First-principles data

| formula | space group | system | method | remark | formation energy E_f [eV] |
|---|---|---|---|---|---|
| willemite-II Si₃N₄ | I4̄3d, No. 220 | neutral vacant Si site, 28-atom cell, Si-rich growth conditions | MS2 | doubtful: it includes the strain energy of another functional's geometry | 9.7 |
| TaCo2 | R-3m | neutral Ta vacancy, under +1% of biaxial strain in the (111) plane, 24-atom cell, Co-rich | DFT-PBEsol | - | 2.3 |
| MgZnSSe | P3m1 | neutral Mg interstitial, 48-atom cell, from the pure elements | vdW-DF-cx | doubtful: it includes the strain energy of another functional's geometry | 1.4 |
| yttrium scandium aluminum nitride Y₃Sc₂AlN₆ | P3m1, No. 156 | neutral antisite Sc on the Y sublattice (site 2 of 3), 36-atom supercell, referenced to the pure elements | DFT-r2SCAN | - | -0.4 |
| Sn4S5Se3 | R3m | neutral S-on-Sn antisite (next to 3 S and 3 Se), 24-atom cell, from the pure elements | DFT-r2SCAN | - | 3.1 |
| open-framework Si (Si24) | Cmcm | neutral Si interstitial, 36-atom cell, from the pure elements | MACE-MPA-0 (machine-learned potential) | - | 1.5 |
| L12 Pd₃Pt | - | neutral antisite Pd on the Pt sublattice, 32-atom cell, Pd-rich growth conditions | PET-OMat-S (machine-learned potential) | - | 0.0 |
| hcp Ru | P6₃/mmc, No. 194 | neutral B interstitial defect, 36-atom supercell, referenced to the pure elements | DFT-r2SCAN | doubtful: it includes the strain energy of another functional's geometry | 1.5 |